Zn2TaN3 [Cmc2_1] was studied in the study of doping limits (r2SCAN, against HSE06's band edges), where its p-type doping limit above the valence-band top equals 1.26 eV and its n-type doping limit below the conduction-band bottom equals 0.30 eV.

Within r2SCAN+rVV10, AgTaMoS4 [Pmma] is found to have a formation energy of -0.93 eV/atom.

Within RPBE, the (101) surface of RuN2 [Pnnm] is found to have an adsorption energy of O by RPBE of 1.51 eV, an adsorption energy of CO by RPBE of -1.40 eV and an adsorption energy of O less that of CO by RPBE of 2.90 eV.

Within DFT (r2SCAN), BaAl2C2 [P-3m1] is found to have a shear modulus of 90 GPa and a Young's modulus of 213 GPa.

Within DFT (r2SCAN), the (10-11) surface of Mn2HfO6 [P-31m] is found to have an ionization potential of 6.72 eV.

Within r2SCAN+rVV10, LiInSe [R-3m] is found to have a density of 4.81 g/cm³, an energy above competing phases of 66 meV/atom and a cohesive energy of 3.19 eV/atom.

Within DFT (r2SCAN), LiMnP3O9 [P2_12_12_1] is found to have a formation energy of -2.37 eV/atom.

ThMo6Se8(01-12) surface [R-3] was studied in DFT (r2SCAN), where its surface energy equals 0.69 J/m2.

ZrGaAl2(212) surface [P4/mmm] was studied in DFT (r2SCAN), where its work function equals 4.15 eV.

Within r2SCAN+rVV10, CaSnTeSe(001) surface [P4/mmm] is found to have a surface energy of 0.42 J/m2.

Within r2SCAN+rVV10, ordered In0.5Ga0.5As(110) surface [P-42c] is found to have a surface energy of 0.75 J/m2.

In4TiSe4S4 [R3m] was studied in r2SCAN+rVV10, where its magnetic moment equals 0.00 μB/atom.